tetragonal MgZnTe$_2$ in #115, under biaxial strain of +1% in the (001) plane, other dimensions fixed
functional: PBEsol
mean distance to the nearest neighbour: 2.698 Å
shortest distance from Te to its first shell of neighbours: 2.668 Å
longest distance from Te to its first shell of neighbours: 2.789 Å